Crystal, System, Method, Remark, Stable net charge for E_F anywhere between E_v and E_c of bixbyite In₂O₃ [e]
O vacancy with added H and F near the interface of amorphous Al2O3 on bixbyite In2O3(001), 0.1 Å into the a-Al₂O₃ from interface 1, HSE06, one site in one model; shallow levels aren't counted, 2